According to r2SCAN, a (1 1 2)-oriented Ti$_{2}$OsIr$_{2}$Ge$_{2}$ surface (space group I$\bar{4}$2d, No. 122) (remark: may be polar) has a specific surface energy of 2.14 J m⁻². According to r2SCAN+rVV10, Na$_{2}$Hf$_{8}$C$_{7}$O$_{2}$ (space group R$\bar{3}$m, No. 166) has a formation enthalpy of -1.43 eV/atom. According to r2SCAN, Sc$_{2}$ReB$_{3}$ (space group Cmcm, No. 63) has a calculated band-gap energy of 0.00 eV. According to r2SCAN+rVV10, RbBaPdTaO$_{6}$ (space group F$\bar{4}$3m, No. 216) has a calculated direct band gap of 0.81 eV. According to r2SCAN, against HSE06's band edges, Be on B's site in BiSc(BO3)2 (space group R-3) has a donor level below the CBM of 4.70 eV, an ionisation energy E$_{A}$ of the beryllium acceptor measured from the valence-band edge of 0.44 eV and an ionisation energy of the defect's deepest level with respect to the closer band edge of 0.44 eV. At the r2SCAN level, YCo (space group Pnma, No. 62) shows a G of 28 GPa and a Young's modulus of 73 GPa. At the r2SCAN level, TiMnAl (space group P3m1, No. 156) shows a largest site-resolved magnetic moment of 3.40 μ_B, a magnetization of 0.49 T and a magnitude of the spin polarization at the Fermi level of 13 %. According to r2SCAN+rVV10, Ta$_{7}$W (space group Pm$\bar{3}$, No. 200) has a volumetric mass density of 16.77 g/cm³, an energy relative to competing phases of 63 meV atom⁻¹, an atomization energy per atom of 8.32 eV/atom and a N(E$_{F}$) of 1.16 per eV per atom. According to PBEsol, HgSe (space group C2/c, No. 15) has a volumetric mass density of 8.00 g/cm³ and an energy relative to competing phases of 27 meV atom⁻¹. In experiments on HgSe (tiemannite, F-43m), the density is 8.3 g/cm³. At the r2SCAN+rVV10 level, a (0 0 1)-oriented InSe$_{2}$ surface (space group C2/m, No. 12) shows a specific surface energy of 0.14 J m⁻². At the HSE06 level, RbCu3Se2 (space group P-3m1) shows a calculated direct band gap of 2.60 eV. According to PBEsol, Ti10O19 (space group C2/m) has a volumetric mass density of 4.03 g/cm³, an energy relative to competing phases of 7 meV atom⁻¹ and a N(E$_{F}$) of 0.22 per eV per atom.